Computed values

[DFT-HSE06] alpha-gallium nitride, (Mg_{Ga} + P_{N}) complex, charge 0, spin 1/2, about C3v symmetry, nucleus: Ga with 3 N at 1.92 to 1.95 Å and 1 P at 2.23 Å, 2.23 Å from the atom with the most spin, mean of 3 alike (remark: the isotropic part lacks core polarization): Fermi contact term for ⁶⁹Ga = -43.4 MHz, ⁶⁹Ga anisotropic hyperfine parameter b (A∥ = a + 2b) = 3.59 MHz
[DFT-HSE06] β-Ga2O3 (C2/m), Sb on Ga's site, charge +1, spin 1/2, on the Ga site with 6 O at a mean 2.00 Å, about Cs symmetry, nucleus: Ga with 4 O at 1.82 to 1.85 Å, 3.42 Å from the atom with the most spin, mean of 2 alike (remark: this charge is never the stable one; the isotropic part lacks core polarization): Fermi contact term for ⁶⁹Ga = 64.4 MHz, ⁶⁹Ga anisotropic hyperfine parameter b (A∥ = a + 2b) = 2.55 MHz